* dreyerite (BiVO$_4$), element: Bi: r2SCAN, harmonic one-dimensional root-mean-square displacement of bismuth at 298 K from r2SCAN 0.101 Å